Simulation summary

When ordered HgTe0.75Se0.25 (P-43m, #215) is calculated with PBEsol, the shear modulus (Hill average) is 13.61 GPa, the Young's modulus (Hill average) is 37.01 GPa, the highest zone-centre vibration of the computed cell is 150.0 cm⁻¹, the energy of mixing from HgTe and HgSe in the F-43m structure is 8.095 meV/atom, the Poisson's ratio (Hill average) is 0.360 and the longitudinal speed of sound in a polycrystal is 2.804 km/s.

When VTaN2 (Imm2, #44) is calculated with PBEsol, the shear modulus (Hill average) is 253.7 GPa, the Young's modulus (Hill average) is 614.9 GPa, the Poisson's ratio (Hill average) is 0.212, the longitudinal speed of sound in a polycrystal is 7.848 km/s, the transverse speed of sound in a polycrystal is 4.746 km/s and the elastic Debye temperature is 735.5 K.

We ran PET-OMAD-S (machine-learned potential) on α-quartz BeF2 (P3121) and found that its shear modulus (Hill average) is 22.06 GPa, its Young's modulus (Hill average) is 47.80 GPa, its elastic constant C11 is 44.35 GPa, its elastic constant C12 is 5.69 GPa, its elastic constant C13 is 4.99 GPa and its elastic constant C33 is 52.46 GPa.

We ran PET-OMAD-S (machine-learned potential) on Na4IF3 (Pm-3m, #221) and found that its shear modulus (Hill average) is 16.29 GPa, its Young's modulus (Hill average) is 41.09 GPa, its highest zone-centre vibration of the computed cell is 353.5 cm⁻¹, its Poisson's ratio (Hill average) is 0.261, its longitudinal speed of sound in a polycrystal is 4.190 km/s and its transverse speed of sound in a polycrystal is 2.383 km/s.